First-principles data

* TiTa6Nb2 (P-3m1): HSEsol theoretical E_gap 0.00 eV
* NaInSi2O6 (C2/c), (001) surface, 5.1 Å film: HSE06 conduction band minimum below the vacuum level 4.05 eV